{"compound": "wurtzite GaN", "space_group": "P63mc", "system": "Be on Ga's site, net spin 1 μB at charge 0 and 0 μB at charge -1", "method": "DD-r2SCAN", "remark": "this level is far from its measurements; such values missed their lab check", "effective phonon energy (charge 0, along the 0/-1 configuration coordinate) [meV]": 35, "relaxation energy (charge -1, from the geometry of charge 0) [eV]": 1.24, "Huang Rhys factor (charge -1, from the geometry of charge 0)": 24, "effective phonon energy (charge -1, along the 0/-1 configuration coordinate) [meV]": 50, "emission width at 0 K (electron capture at charge 0) [eV]": 0.45}
{"compound": "monoclinic hafnia", "space_group": "P21/c", "system": "Mg incorporated on the Hf sublattice, M_tot = 1 μ_B at q = +1, M_tot = 0 μ_B at q = 0", "method": "HSE06", "remark": "the same atoms are lower as another defect; such values missed their lab check", "effective phonon energy (charge +1, along the +1/0 configuration coordinate) [meV]": 32, "relaxation energy (charge 0, from the geometry of charge +1) [eV]": 1.46, "Huang Rhys factor (charge 0, from the geometry of charge +1)": 34, "effective phonon energy (charge 0, along the +1/0 configuration coordinate) [meV]": 38, "emission width at 0 K (electron capture at charge +1) [eV]": 0.61}
{"compound": "β-silicon nitride", "space_group": "P63/m", "system": "interstitial C, N↑ − N↓ equivalent to 1 μB at q = +1 and 2 μB at q = 0, higher-lying local minimum at q = +1", "method": "HSE06", "remark": "one vibration describes it poorly; such values missed their lab check", "effective phonon energy (charge +1, along the +1/0 configuration coordinate) [meV]": 98, "Huang Rhys factor (charge 0, from the geometry of charge +1)": 35, "effective phonon energy (charge 0, along the +1/0 configuration coordinate) [meV]": 75}
{"compound": "IGZO", "space_group": "P2/m", "system": "Li incorporated on the Zn sublattice paired with an In vacancy, cation-ordered model, 6-fold O-coordinated In site, mean neighbour distance 2.19 Å, spin moment 3 μB at charge +1 and 2 μB at charge 0", "method": "HSE06", "remark": "the same atoms are lower as another defect; such values missed their lab check", "effective phonon energy (charge +1, along the +1/0 configuration coordinate) [meV]": 26, "relaxation energy (charge 0, from the geometry of charge +1) [eV]": 1.27, "Huang Rhys factor (charge 0, from the geometry of charge +1)": 36, "effective phonon energy (charge 0, along the +1/0 configuration coordinate) [meV]": 32, "emission width at 0 K (electron capture at charge +1) [eV]": 0.53}
{"compound": "bixbyite indium(III) oxide", "system": "Al incorporated on the In sublattice, In site, CN = 6 (O), d_avg = 2.18 Å, M = 1 μB (q = +1), 0 μB (q = 0), metastable at q = +1", "method": "HSE06", "remark": "such values missed their lab check", "effective phonon energy (charge +1, along the +1/0 configuration coordinate) [meV]": 27, "relaxation energy (charge 0, from the geometry of charge +1) [eV]": 1.15, "Huang Rhys factor (charge 0, from the geometry of charge +1)": 30, "effective phonon energy (charge 0, along the +1/0 configuration coordinate) [meV]": 34, "emission width at 0 K (electron capture at charge +1) [eV]": 0.53}
{"compound": "HZO", "space_group": "Pc", "system": "Ga incorporated on the Hf sublattice, M_tot = 1 μ_B at q = 0, M_tot = 0 μ_B at q = -1", "method": "DD-r2SCAN", "remark": "the same atoms are lower as another defect; such values missed their lab check", "effective phonon energy (charge 0, along the 0/-1 configuration coordinate) [meV]": 29, "relaxation energy (charge -1, from the geometry of charge 0) [eV]": 1.46, "Huang Rhys factor (charge -1, from the geometry of charge 0)": 40, "effective phonon energy (charge -1, along the 0/-1 configuration coordinate) [meV]": 32, "emission width at 0 K (electron capture at charge 0) [eV]": 0.56}
{"compound": "monoclinic ZrO2", "space_group": "P21/c", "system": "vacancy of Zr, net spin 1 μB at charge -3 and 0 μB at charge -4", "method": "r2SCAN", "remark": "one charge is never the lowest (negative U); such values missed their lab check", "effective phonon energy (charge -3, along the -3/-4 configuration coordinate) [meV]": 34, "relaxation energy (charge -4, from the geometry of charge -3) [eV]": 1.49, "Huang Rhys factor (charge -4, from the geometry of charge -3)": 36, "effective phonon energy (charge -4, along the -3/-4 configuration coordinate) [meV]": 37, "emission width at 0 K (electron capture at charge -3) [eV]": 0.63}
{"compound": "low quartz (silica)", "system": "Mg incorporated on the Si sublattice paired with Sn incorporated on the Si sublattice, M_tot = 1 μ_B at q = +1, M_tot = 0 μ_B at q = 0", "method": "r2SCAN", "remark": "it has rearranged away from the named sites; the same atoms are lower as another defect; such values missed their lab check", "effective phonon energy (charge +1, along the +1/0 configuration coordinate) [meV]": 25, "relaxation energy (charge 0, from the geometry of charge +1) [eV]": 1.76, "Huang Rhys factor (charge 0, from the geometry of charge +1)": 44, "effective phonon energy (charge 0, along the +1/0 configuration coordinate) [meV]": 34, "emission width at 0 K (electron capture at charge +1) [eV]": 0.59}
{"compound": "sapphire (aluminum oxide)", "system": "Ca incorporated on the Al sublattice, M_tot = 3 μ_B at q = +2, M_tot = 2 μ_B at q = +1", "method": "r2SCAN", "remark": "the spin is unsure; one charge would lose its carrier to a band; such values missed their lab check", "effective phonon energy (charge +2, along the +2/+1 configuration coordinate) [meV]": 38, "relaxation energy (charge +1, from the geometry of charge +2) [eV]": 0.58, "Huang Rhys factor (charge +1, from the geometry of charge +2)": 6.9, "effective phonon energy (charge +1, along the +2/+1 configuration coordinate) [meV]": 56, "emission width at 0 K (electron capture at charge +2) [eV]": 0.50}
{"compound": "gallium arsenide", "system": "interstitial Ni, N↑ − N↓ equivalent to 1 μB at q = +1 and 0 μB at q = 0, higher-lying local minimum at q = 0", "method": "r2SCAN", "remark": "one charge would lose its carrier to a band; one vibration describes it poorly; such values missed their lab check", "effective phonon energy (charge +1, along the +1/0 configuration coordinate) [meV]": 11, "Huang Rhys factor (charge 0, from the geometry of charge +1)": 65, "effective phonon energy (charge 0, along the +1/0 configuration coordinate) [meV]": 9}